DFT results

[r2SCAN meta-GGA] tantalum ditelluride (TaTe2), Nb dopant on a Ta site in a sheet, 1 out of 12 (remark: doubtful: the cells may differ in a second way, such as a distortion that only some of them made, so their differences needn't come from the stated change): lattice parameter along the a axis = 3.705 Å, separation of the outermost nuclei along the surface normal = 3.818 Å, avg. dopant–NN distance (6 neighbors) = 2.836 Å, relative change in area per atom = -0.242 %